Simulation summary

Within r²SCAN, the (111) surface of ReYbSr2O6 (No. 225) (top layer half a layer of Yb, then SrO3) is found to have a work function of 2.33 eV.
The (101) surface of AlGaCu2Te4 (No. 121) (top layer Te, then Cu, Te and Al) was studied in r2SCAN+rVV10, where its work function equals 5.45 eV.
The (101) surface of Cu4Pt (No. 87) (top layer Cu, then Cu and Pt) was studied in r²SCAN, where its work function equals 4.55 eV.
The (001) surface of NiLaGe2 (No. 63) (top layer NiLaGe2, then NiLaGe2) was studied in r²SCAN, where its work function equals 3.82 eV.
The (10-17) surface of Pt3Ba8P (No. 166) (top layer 2 Ba, then 2 Ba) was studied in r2SCAN+rVV10, where its work function equals 2.58 eV.
Within r²SCAN, the (110) surface of thiospinel Ir2CuS4 (No. 227) (top layer S, then Ir) is found to have a work function of 5.21 eV.
The (101) surface of ZrHoSb (No. 139) (top layer half a layer of Zr, then Ho) was studied in r2SCAN+rVV10, where its work function equals 3.24 eV.
The (111) surface of GdAg2In (Fm-3m) (ending in Ag over In) was studied in r²SCAN, where its work function equals 3.90 eV.
Within r²SCAN, the (0001) surface of SnGaSr (No. 194) (top layer half a layer of Sr, then Sn) is found to have a work function of 2.16 eV.
The (10-10) surface of PdMnSi (No. 189) (top layer Mn, then Si) was studied in r²SCAN, where its work function equals 4.44 eV.
The (10-10) surface of epsilon-InNi (No. 191) (top layer In, then 2 Ni) was studied in r²SCAN, where its work function equals 4.18 eV.
Within r²SCAN, the (001) surface of MoSi2-type Ni2Ta (top layer Ni, then Ta) is found to have a work function of 5.12 eV.
The (001) surface of delta-Ni3Ta (top layer 2 Ni, then Ni) was studied in r²SCAN, where its work function equals 4.86 eV.
Within r²SCAN, the (100) surface of Ni4Ca3Si4 (No. 217) (top layer 3 Ca, then 2 Ni) is found to have a work function of 2.95 eV.
Within r²SCAN, the (110) surface of PaN (Fm-3m) (ending in half a plane of PaN over PaN) is found to have a work function of 2.63 eV.
Within r²SCAN, the (001) surface of Rh3RuLa2P4 (No. 115) (top layer half a layer of La, then P) is found to have a work function of 1.66 eV.
Within r²SCAN, the (110) surface of DyFe4Al8 (I4/mmm) (ending in half a plane of Fe over 2 Al) is found to have a work function of 4.23 eV.
Within r²SCAN, the (001) surface of PtLaSr2O6 (No. 14) (top layer O, then 2 Sr) is found to have a work function of 3.69 eV.
Within r²SCAN, the (132) surface of SnCu2O3 (No. 44) (top layer CuO, then SnO2) is found to have a work function of 5.17 eV.
The (110) surface of gamma′-Co3Ta (top layer half a layer of Co, then TaCo) was studied in r²SCAN, where its work function equals 4.61 eV.
The (100) surface of L12 scandium trialuminide (top layer ScAl, then 2 Al) was studied in r²SCAN, where its work function equals 3.70 eV.
Within r²SCAN, the (001) surface of WTi (No. 38) (top layer Ti3W, then 3 W) is found to have a work function of 4.52 eV.
Within r²SCAN, the (001) surface of LaRu2RhB2 (Cmmm) (ending in Ru2Rh over LaB2) is found to have a work function of 4.34 eV.
The (111) surface of η-carbide Cr3Nb3C (top layer 3 Nb, then CrC3) was studied in r²SCAN, where its work function equals 4.03 eV.